Computed values

Compound  Theory  Theoretical density [g cm⁻³]  Signed distance to the hull of all other phases (positive above) [meV per atom]  E$_{coh}$ [eV per atom]  Electronic density of states at the Fermi level N(E$_F$) [per eV per atom]  measured
fcc Cu  r2SCAN meta-GGA  9.26  1  3.89  0.29  density 8.96 g/cm³ (cubic, 298 K), cohesive energy 81 kcal/mol (fcc)